Mo3CP2 (R32, no. 155) by OFR2 → volume 13.0 Å³/atom
ordered Hg0.8Cd0.2Se0.8Te0.2 (Imm2, no. 44) by r²SCAN → volume 30.6 Å³/atom
Bi2Cs2O5 (P1, no. 1), -0.75% uniaxial strain parallel to [100] by BEEF-vdW → volume 25.2 Å³/atom
RbAuC2 (P4/mmm), -3% uniaxial strain along [001] by vdW-DF-cx → volume 24.9 Å³/atom